Computed values

DFT (r2SCAN) gives K10Cu3O7 in P1 a volume of 21.6 Å³ per atom.
DFT (r2SCAN) gives calcium nickel silicide (CaNi2Si2) in No. 129 a volume of 14.9 Å³ per atom.